{"compound": "BiSbSeTe2", "space_group": "Cm, monoclinic", "method": "PBE+D3", "energy relative to the C2/m order with 56% unlike pairs [meV/atom]": 1.410}
{"compound": "BaSrCuO3", "space_group": "C2/m, monoclinic", "system": "C2/m ordering, 44% unlike pairs", "method": "rSCAN", "remark": "doubtful: it includes the strain energy of another functional's geometry", "energy relative to the C2/m order with 56% unlike pairs [meV/atom]": -1.530}
{"compound": "BiSbTe3", "space_group": "Cm, monoclinic", "method": "r2SCAN+D3(BJ)", "remark": "doubtful: it includes the strain energy of another functional's geometry", "energy relative to the C2/m order with 56% unlike pairs [meV/atom]": 2.100}